With PBE+D3(BJ), we obtain for ordered AgIn0.5Al0.5Se2 (Ama2, orthorhombic) (remark: doubtful: it includes the strain energy of another functional's geometry) an E_f of -0.41 eV atom⁻¹.

With r2SCAN, we obtain for BiO3Sc (R3c, rhombohedral) (remark: doubtful: it includes the strain energy of another functional's geometry) an E_f of -2.55 eV atom⁻¹.

With PBEsol, we obtain for Se5SiW (I4mm, tetragonal) an E_f of 0.34 eV atom⁻¹.

With PET-OMAD-S (machine-learned potential), we obtain for ScGaAlN3 (P3m1) an E_f of -1.21 eV atom⁻¹.

Calculations on LuSe (F-43m, cubic) with r2SCAN (remark: doubtful: it includes the strain energy of another functional's geometry) yield an E_f of -1.45 eV atom⁻¹.

With PBE, we obtain for N5Sc3Y2 (R-3m, rhombohedral) an E_f of -1.79 eV atom⁻¹.

With revPBE, we obtain for ordered Zr0.5Ti0.5H2 (C2/m, monoclinic) (remark: doubtful: it includes the strain energy of another functional's geometry) an E_f of -0.43 eV atom⁻¹.

Calculations on GeBiSb3S7 (P3m1) with PET-OMAD-S (machine-learned potential) (remark: doubtful: it includes the strain energy of another functional's geometry) yield an E_f of -0.28 eV atom⁻¹.

With LDA, we obtain for WMoP2I2 (P-6m2) (remark: doubtful: it includes the strain energy of another functional's geometry) an E_f of -0.03 eV atom⁻¹.

With PET-OMat-S (machine-learned potential), we obtain for SeTeZr (P3m1, trigonal) (remark: doubtful: it includes the strain energy of another functional's geometry) an E_f of -1.10 eV atom⁻¹.

With PBE, we obtain for ordered SrHf0.5Ti0.5O3 (Amm2, orthorhombic) (remark: doubtful: it includes the strain energy of another functional's geometry) an E_f of -3.18 eV atom⁻¹.

Calculations on ordered Al0.75In0.25N (Pm-3m, cubic) with PET-OMAD-S (machine-learned potential) yield an E_f of -0.77 eV atom⁻¹.

Calculations on FeMnNi6 (P4/mmm, tetragonal) with PBEsol (remark: doubtful: it includes the strain energy of another functional's geometry) yield an E_f of -0.08 eV atom⁻¹.

With PET-MAD-S 1.6 (machine-learned potential), we obtain for CdPbS6Zr2 (Pmm2, orthorhombic) an E_f of -1.17 eV atom⁻¹.

With SevenNet-l3i5 (machine-learned potential), we obtain for ordered Hf0.5Zr0.5O2 (R-3m, rhombohedral) an E_f of -3.37 eV atom⁻¹.

With PBEsol, we obtain for NaO6ScTi2 (P4/mmm, tetragonal) an E_f of -2.90 eV atom⁻¹.